Computed values

rhombohedral Sb2Te3 (R-3m), B replacing Te (BTe), Wyckoff 6c, CN = 3 (Sb), d_avg = 3.00 Å
functional: HSE06
remark: this charge state isn't settled
d_min(B–Te), q = +1: 2.27 Å
distance of the B atom from the lattice site, charge +1: 2.10 Å

rhombohedral Bi2Te3 (R-3m), B on Bi's site
functional: HSE06
d_min(B–Te), q = 0: 2.19 Å
distance of the B atom from the lattice site, charge 0: 1.28 Å